Calculated properties

r2SCAN gives Pt₄NiLa in #191 a ρ_calc of 15.17 g/cc, an energy above the lowest-energy combination of other phases of 14 meV atom⁻¹, an E_coh of 5.98 eV per atom and an electronic DOS g(E_F) of 0.58 per eV per atom.